Calculated properties

compound & symmetry & system & functional & work function Φ [eV] \\
\hline
Hf2N & P-3m1 & (11-20) surface, 14.4 Å film & r²SCAN & 3.1 \\